C5H8N2O5 (P-1)
functional: r2SCAN+rVV10
per-atom electron population of the occupied N(2p) states: 4.0
occupied N 2p band centre relative to the VBM: -4.87 eV

L12 Ni3In
functional: r2SCAN
imaginary part of the dielectric constant due to interband transitions at 3 eV: 8.1
imaginary part of the dielectric constant due to interband transitions at 5 eV: 8.2